Calculated properties

Within PET-OMat-S (machine-learned potential), In4HgSb4Se [R3m] is found to have a C44 of 14.50 GPa, a ν (Hill average) of 0.316, a polycrystalline longitudinal sound velocity of 3.266 km/s, a polycrystalline transverse sound velocity of 1.694 km/s and a θ_D from elastic constants of 171.6 K.
WGe3O8 [Immm] was studied in PBEsol, where its ΔE_f equals -1.76 eV/atom.
Ti5WN3 [P3m1] was studied in MACE-MPA-0 (machine-learned potential), where its ΔE_f equals -1.12 eV/atom.
Within PBEsol, InGaNAs [Pmn21] is found to have a ΔE_f of -0.14 eV/atom.